DD-r²SCAN gives Mo on In's site next to interstitial F in bixbyite In2O3 (Ia-3) (in its lowest form at each charge) (remark: the supercell may bias an open shell's anisotropy; not checked against measurements) a lowest (most negative or least positive) strain derivative of the formation energy among defect orientations, (001) biaxial tension, q = 0 of -20 meV/%, a (dE_f/dε_∥)_max over orientations, (001) biaxial strain, tension positive, q = 0 of -7 meV/%, a minimum ∂E_form/∂ε over orientations, uniaxial tension along [110] with lateral relaxation, charge state 0 of -24 meV/% and a rate of change of the formation energy with uniaxial-stress tensile strain along [110], q = 0, highest value over orientations of 13 meV/%. r2SCAN meta-GGA predicts that NbN (Fm3̄m) (in compression along [100], other stresses relaxed) (remark: in r2SCAN the structure is unstable, or nearly so, even before it's strained) has a volumetric strain (expansion positive) under 23% compressive strain of -4.4 %, a volumetric strain (expansion positive) under 23.5% compressive strain of -3.7 %, a volumetric strain (expansion positive) under 24% compressive strain of -2.0 %, a volumetric strain (expansion positive) under 24.9% compressive strain of 0.4 %, a volumetric strain (expansion positive) under 26% compressive strain of 3.0 % and a volumetric strain (expansion positive) under 26.5% compressive strain of 6.0 %.